{"formula": "Si3NbN4", "sg": "Pm-3m, cubic", "xc": "DFT (PBEsol)", "formation energy [eV/atom]": -0.01}